ωB97X-D3(BJ) run on bimolecular oxidative-addition reaction between Pt(CH3)2(CO)(g) and CH3OH(g) producing PtH(CH3O)(CH3)2(CO)(g) finished: first reactant's Hirshfeld charge on platinum = 0.26 e, reacting O-H bond distance in reactant 2 = 0.96 Å, Mayer bond order of the second reactant's reacting oxygen–hydrogen bond = 0.98, charge on the oxygen centre in the second reactant by Hirshfeld partitioning = -0.26 e
ωB97X-D3(BJ) run on bimolecular oxidative-addition reaction between Pt(CH3)2(CO)(g) and CH4(g) producing PtH(CH3)3(CO)(g) finished: first reactant's Hirshfeld charge on platinum = 0.26 e, reacting C-H bond distance in reactant 2 = 1.10 Å, Mayer bond order of the second reactant's reacting carbon–hydrogen bond = 1.00, charge on the carbon centre in the second reactant by Hirshfeld partitioning = -0.17 e